Calculated properties

KBaAg₅Al₅ (Amm2), (011) facet
functional: RPBE
dissociation barrier of adsorbed NH₃ (RPBE): 1.16 eV
activation barrier Ea for dissociating gaseous NH₃ on the surface, calculated with the RPBE functional: 0.85 eV
RPBE energy of NH₃ fragments coadsorbed on neighboring sites: -0.45 eV
RPBE transition-state energy for NH₃ dissociation: 0.85 eV
RPBE molecular adsorption energy of NH₃: -0.31 eV